{"formula": "cubic copper (Cu)", "sg": "Fm-3m", "case": "freestanding 0.72 nm (100) film, 4-atomic-layer slab, ordered N adsorption on the top side at a coverage of 7.8 × 10¹⁴ atoms/cm²", "xc": "PBEsol on rescaled r²SCAN geometries", "remark": "this method missed its lab check on elements' work functions", "WF (avg. of top and bottom faces) [eV]": 4.65}
{"formula": "pseudomorphic Mg overlayer on Ti(0001)", "case": "3-ML overlayer", "xc": "r²SCAN+rVV10", "remark": "the slab's magnetism may be an artefact", "work function Φ [eV]": 3.94, "shortest bond from the contact layer to a substrate Ti atom [angstrom]": 3.06, "abs(m_s) per atom in the topmost layer, Hirshfeld partitioning [μ_B]": 0.00}
{"formula": "single Ti adatom on free-standing pristine graphene", "case": "as adsorbed, periodic sheet model with 72 atoms", "xc": "r²SCAN+rVV10", "electron work function at the surface on the atom's side [eV]": 3.64}
{"formula": "an adlayer of atomic C on Mo/N-terminated β-Mo2N(001)", "case": "1.08 nm² cell", "xc": "rev-vdW-DF2", "electron work function at a surface coverage of 0.9 nm⁻² [eV]": 4.22, "mean Bader partial charge summed over each adsorbate, at 0.9 adsorbates per square nanometer [e]": -1.26, "electron work function at a surface coverage of 3.7 nm⁻² [eV]": 4.40, "mean Bader partial charge summed over each adsorbate, at 3.7 adsorbates per square nanometer [e]": -1.29, "electron work function at a surface coverage of 5.6 nm⁻² [eV]": 4.41, "mean Bader partial charge summed over each adsorbate, at 5.6 adsorbates per square nanometer [e]": -1.37}
{"formula": "cubic iridium (Ir)", "sg": "Fm-3m", "case": "freestanding 1.16 nm (100) film, 6-atomic-layer slab, ordered Cl adsorption on the top side at a coverage of 6.7 × 10¹⁴ atoms/cm²", "xc": "r2SCAN", "remark": "this method missed its lab check on elements' work functions", "WF (avg. of top and bottom faces) [eV]": 5.57}
{"formula": "rhodium (100) surface, bare before adsorption, with 3.5 × 10¹⁴ O atoms/cm² adsorbed", "case": "1.15 nm² supercell", "xc": "r²SCAN+rVV10", "remark": "its electronic state is in doubt; this method missed its lab check on level shifts", "work function [eV]": 5.52, "work function change relative to the unmodified surface [eV]": 0.32}
{"formula": "single Y adatom on suspended graphene containing a triple vacancy", "case": "as adsorbed, periodic sheet model with 69 atoms", "xc": "r²SCAN+rVV10", "electron work function at the surface on the atom's side [eV]": 3.71}
{"formula": "layer of adsorbed SiH on Ni/Si-terminated NiSi(010) (lattice parameters b < a < c)", "case": "supercell area of 1.16 nm²", "xc": "rev-vdW-DF2", "remark": "a forced packing, past saturation", "electron work function at a surface coverage of 14.7 nm⁻² [eV]": 4.51, "mean Bader partial charge summed over each adsorbate, at 14.7 adsorbates per square nanometer [e]": 0.09}